| Crystal | Space group | Case | Theory | Remark | Isotropic hyperfine constant a(²⁵Mg) [MHz] | Axial component b of the ²⁵Mg hyperfine tensor (A$_{∥}$ = A$_{iso}$ + 2b) [MHz] |
|---|---|---|---|---|---|---|
| magnesia | Fm$\bar{3}$m | N$_\text{O}$–Li$_\text{Mg}$, charge +3, spin 1/2, about Cs symmetry, nucleus: Mg with 6 O at 2.03 to 2.42 Å, 3.23 Å from the atom with the most spin, mean of 2 alike | DFT-HSE06 | the isotropic part lacks core polarization | -0.26 | -0.17 |